First-principles data

## KCu2(SO4)2(OH)·H2O (space group Cm)
r2SCAN+rVV10 results
largest atomic moment: 0.71 μB
magnetisation: 0.00 T
lead of parallel spins over the best other order: -1 meV per magnetic atom